First-principles data

Calculations on CsGe₃P₃ (Pmc2₁) with SevenNet-l3i5 (machine-learned potential) (remark: doubtful: it relaxed to a cell whose proportions differ from the given one's by over 8%) yield an isotropic shear modulus μ (Hill approximation) of 6.79 GPa, a Young's modulus E in the Hill approximation of 18.17 GPa, a Hill-averaged Poisson ratio of 0.339, a longitudinal wave velocity of the polycrystalline aggregate of 2.664 km/s, a polycrystalline shear wave velocity of 1.315 km/s and a Debye temperature from elastic constants of 146.8 K. With DFT-PBE, we obtain for Sc₂LaS₄Cl (P4/mmm) a volume per atom of 29 A^3/atom.